DFT results

Crystal & System & Functional & Remark & Log10 of the net rate per site in s⁻¹, ignoring competing reactions (250 °C) & Log10 of the net rate per site in s⁻¹, ignoring competing reactions (400 °C) & Log10 of the net rate per site in s⁻¹, ignoring competing reactions (550 °C) \\
\hline
amorphous Si$_{3}$N$_{4}$, surface groups: 4.3 NH$_{2}$/nm² + 4.3 NH/nm² & reaction N-H* + MoO2Cl2 → N-MoO2Cl* + HCl at a full inhibitor layer of CF3C2H4SH (bound by CF3C2H4SH + NH2* → C3H4SF3* + NH3; 3.4 per nm²), in-plane cell area 1.16 nm², pressure of the gas 10 Pa & transition-state theory on r2SCAN+rVV10 & not checked against measurements; an unconfirmed saddle; its edge-sharing tetrahedra may be unusually reactive; one patch of a glass that a learned potential made; the separated products may be too high; the slab has a lower form; with estimated vibrations & -9.6 & -7.6 & -6.2 \\